DFT results

Compound & System & Functional & Remark & Result \\
\hline
amorphous InGaZnO4 & O atom (bonded to 3 In and 1 Zn at 1.99 to 2.38 Å), quenched sample no. 6, free of defects & r2SCAN & such values missed their lab check; a learned potential made the glass & oxygen-17 quadrupolar coupling C_Q -2.98 MHz; electric field gradient asymmetry parameter 0.34 \\
a-In–Ga–Zn–O with cation ratio In:Ga:Zn = 1:1:2 & O atom (bonded to 1 In and 3 Zn; 3.53 Å from the defect) at interstitial H (charge +1; as a hydroxyl; nearest metals Zn at 2.5 Å, Zn at 2.6 Å, In at 2.8 Å, Zn at 2.8 Å and Zn at 2.9 Å) & LAK on r2SCAN geometries & such values missed their lab check; a learned potential made the glass & oxygen-17 quadrupolar coupling C_Q 3.93 MHz \\
a-In–Ga–Zn–O with cation ratio In:Ga:Zn = 3:1:2 & O atom (neighbours Zn at 1.79 Å (which has 3 O), In at 2.06 Å (5 O), In at 2.06 Å (5 O); 3.19 Å from the defect) at an O vacancy (charge +2; the missing O was bonded to 2 In, 1 Ga and 1 Zn; nearest metals In at 2.1 Å, In at 2.3 Å, Ga at 2.4 Å, Zn at 2.9 Å and Ga at 3.3 Å) & LAK on r2SCAN geometries & such values missed their lab check; a learned potential made the glass; includes a lasting rearrangement of the glass & oxygen-17 quadrupolar coupling C_Q 4.75 MHz; electric field gradient asymmetry parameter 0.27 \\
amorphous gallium zinc oxide with an atomic Ga:Zn ratio of 2:1 & O atom (bonded to 3 Ga; 2.88 Å from the defect) at an O vacancy holding two H (charge 0; as two H on metals; the missing O was bonded to 3 Ga; nearest metals Ga at 1.9 Å, Ga at 2.0 Å, Ga at 2.4 Å, Ga at 3.3 Å and Ga at 3.4 Å) & HSE06 on r2SCAN geometries & such values missed their lab check; a learned potential made the glass & oxygen-17 quadrupolar coupling C_Q 6.44 MHz \\
amorphous Ga-Zn oxide (Ga:Zn = 1:2) & O atom (bonded to 1 Ga and 2 Zn; 3.08 Å from the defect) at an O vacancy holding one H (charge +1; as H on metal; the missing O was bonded to 4 Zn; nearest metals Zn at 1.8 Å, Zn at 2.0 Å, Zn at 2.5 Å, Zn at 3.0 Å and Ga at 3.0 Å) & HSE06 on r2SCAN geometries & such values missed their lab check; a learned potential made the glass & oxygen-17 quadrupolar coupling C_Q 5.05 MHz \\
amorphous In-Ga oxide (In:Ga = 2:1) & O atom (bonded to 3 In and 1 Ga; 2.58 Å from the defect) at an O vacancy holding two H (charge 0; as two H on metals; the missing O was bonded to 3 In and 1 Ga; nearest metals Ga at 1.9 Å, In at 2.2 Å, In at 2.3 Å, In at 2.5 Å and In at 3.4 Å) & r2SCAN & such values missed their lab check; a learned potential made the glass & oxygen-17 quadrupolar coupling C_Q -2.96 MHz; electric field gradient asymmetry parameter 0.47 \\
a-In–Ga–Zn–O with cation ratio In:Ga:Zn = 2:2:1 & O atom (bonded to 1 In, 1 Ga and 1 Zn; 3.55 Å from the defect) at interstitial H (charge +1; as a hydroxyl; nearest metals Zn at 2.4 Å, Zn at 2.4 Å, In at 2.7 Å, In at 3.4 Å and Ga at 3.5 Å) & LAK on r2SCAN geometries & such values missed their lab check; a learned potential made the glass & oxygen-17 quadrupolar coupling C_Q 3.43 MHz \\
amorphous indium zinc oxide with an atomic In:Zn ratio of 1:3 & O atom (bonded to 2 In and 2 Zn; 3.19 Å from the defect) at an O vacancy holding one H (charge -1; as H on metal; the missing O was bonded to 1 In and 3 Zn; nearest metals Zn at 1.5 Å, Zn at 2.0 Å, Zn at 2.1 Å, In at 2.1 Å and In at 3.5 Å) & r2SCAN & such values missed their lab check; a learned potential made the glass; it may ionize in a larger cell; metals trap two of the electrons, and in HSE06 such forms are almost never as stable as charge +1 & oxygen-17 quadrupolar coupling C_Q 2.91 MHz; electric field gradient asymmetry parameter 0.81 \\
a-In–Ga–Zn–O with cation ratio In:Ga:Zn = 1:2:1 & O atom (bonded to 2 In, 1 Ga and 1 Zn; 2.88 Å from the defect) at an O vacancy holding one H (charge -1; as H on metal; the missing O was bonded to 1 Ga and 3 Zn; nearest metals Zn at 1.7 Å, Zn at 1.8 Å, Zn at 2.3 Å, Ga at 2.8 Å and In at 3.5 Å) & HSE06 on r2SCAN geometries & such values missed their lab check; a learned potential made the glass; metals trap two of the electrons, and in HSE06 such forms are almost never as stable as charge +1; the sign means little, as η is near 1 & oxygen-17 quadrupolar coupling C_Q 2.57 MHz \\
a-In–Ga–Zn–O with cation ratio In:Ga:Zn = 4:2:3 & O atom (bonded to 2 In and 2 Ga; 3.80 Å from the defect) at an O vacancy (charge +2; the missing O was bonded to 4 In; nearest metals In at 2.3 Å, In at 2.3 Å, In at 2.6 Å, In at 2.6 Å and In at 3.3 Å) & r2SCAN & such values missed their lab check; a learned potential made the glass & oxygen-17 quadrupolar coupling C_Q -2.13 MHz; electric field gradient asymmetry parameter 0.82 \\
amorphous indium gallium oxide with an atomic In:Ga ratio of 1:1 & O atom (bonded to 1 In and 2 Ga at 1.81 to 2.16 Å) (the higher in coupling of 2 such), quenched sample no. 4, free of defects & r2SCAN & such values missed their lab check; a learned potential made the glass & oxygen-17 quadrupolar coupling C_Q 5.36 MHz; electric field gradient asymmetry parameter 0.10 \\
amorphous In-Zn oxide (In:Zn = 1:1) & O atom (bonded to 1 In and 2 Zn; to 1 In and 3 Zn without the defect; 2.77 Å from the defect) at an O vacancy (charge +2; the missing O was bonded to 3 In and 1 Zn; nearest metals Zn at 2.1 Å, In at 2.4 Å, In at 2.6 Å, In at 2.7 Å and Zn at 2.8 Å) & HSE06 on r2SCAN geometries & such values missed their lab check; a learned potential made the glass & oxygen-17 quadrupolar coupling C_Q 3.44 MHz \\
amorphous In-Zn oxide (In:Zn = 5:1) & O atom (bonded to 4 In; 3.44 Å from the defect) at interstitial H (charge -1; as H on metal; nearest metals In at 2.0 Å, In at 2.0 Å, In at 2.7 Å, In at 3.1 Å and In at 3.2 Å) & LAK on r2SCAN geometries & such values missed their lab check; a learned potential made the glass; usually not the lowest form at this charge; includes a lasting rearrangement of the glass & oxygen-17 quadrupolar coupling C_Q -2.23 MHz \\
a-In–Ga–Zn–O with cation ratio In:Ga:Zn = 3:1:1 & O atom (bonded to 1 In, 1 Ga and 2 Zn; 3.54 Å from the defect) at interstitial H (charge -1; as a hydroxyl; nearest metals Ga at 2.5 Å, In at 2.7 Å, In at 3.0 Å, In at 3.0 Å and In at 3.3 Å) & r2SCAN & such values missed their lab check; a learned potential made the glass; it may ionize in a larger cell; metals trap two of the electrons, and in HSE06 such forms are almost never as stable as charge +1; includes a lasting rearrangement of the glass & oxygen-17 quadrupolar coupling C_Q -1.56 MHz; electric field gradient asymmetry parameter 0.87 \\
a-In–Ga–Zn–O with cation ratio In:Ga:Zn = 5:1:3 & O atom (bonded to 2 In and 1 Zn; 3.35 Å from the defect) at an O vacancy holding two H (charge +2; as one H on metal and a hydroxyl; the missing O was bonded to 3 In and 1 Zn; nearest metals In at 2.1 Å, In at 2.1 Å, In at 2.6 Å, Zn at 2.7 Å and In at 3.6 Å) & LAK on r2SCAN geometries & such values missed their lab check; a learned potential made the glass; includes a lasting rearrangement of the glass & oxygen-17 quadrupolar coupling C_Q 4.79 MHz \\
a-In–Ga–Zn–O with cation ratio In:Ga:Zn = 1:3:6 & O atom (of a hydroxyl; neighbours Ga at 1.91 Å (which has 5 O), In at 2.23 Å (6 O), Zn at 2.24 Å (6 O); H at 0.994 Å; 0.99 Å from the defect) at interstitial H (charge +1; as a hydroxyl; nearest metals Ga at 2.3 Å, Zn at 2.5 Å, In at 2.6 Å, In at 2.9 Å and Ga at 2.9 Å) & HSE06 on r2SCAN geometries & such values missed their lab check; a learned potential made the glass & oxygen-17 quadrupolar coupling C_Q -5.41 MHz; electric field gradient asymmetry parameter 0.55 \\